Calculated properties

Ti2CaS4 (space group Fd-3m, cubic) | GGA-PBEsol | volume: 21.2 Å³/atom
Al2Sc2BN5 (space group R3m, rhombohedral) | GGA-PBE | volume: 11.3 Å³/atom